DFT results

Formula	Symmetry	Case	Method	Remark	Result
Cr2Te3	P-31c	(10-11) surface, ending in Te over Cr	DFT (r2SCAN)	-	electron work function 5.15 eV
Al5Co6Ge	Cmmm	neutral germanium vacancy, Ge-rich growth conditions	DFT (r2SCAN)	ends as Co on Ge's site beside a vacancy of Co	E_f (unrelaxed) 3.01 eV; ΔM_net 2.1 Bohr magnetons
SbPO4	P21/m	-	hybrid DFT (HSE06)	-	calculated band gap energy Eg of the free-standing monolayer 5.85 eV
zinc-blende ZnTe	-	vacancy–chlorine complex (V_Te–Cl_Te)	hybrid DFT (HSE06)	the host may rearrange around Cl_Te–v_Te(+1); the host may rearrange around Cl_Te–v_Te(-1)	ε(+1/-1) − Ev 1.40 eV; Ec − ε(+1/-1) 0.84 eV
InNZr2 MAX phase	-	(10-10) facet, Zr2In-terminated, with Zr2In beneath	DFT (r2SCAN)	-	electron work function 3.70 eV
CoO6RuSr	P312	(11-22) facet, O-terminated, with 2 O beneath	r2SCAN+U	-	E_surf 0.60 J m-2
Nb1.5Ti0.5GaC	P63/mmc	random alloy	DFT (r2SCAN)	-	volume per atom 14.2 Å³ per atom
IGZO	P2/m	vacancy–gallium complex (V_Zn–Ga_Zn), ordered alloy structure	DFT (r2SCAN)	-	Eb (Ga_Zn⁺¹ + V_Zn⁻² -> (Ga_Zn–V_Zn)⁻¹, energy released on pairing) 0.89 eV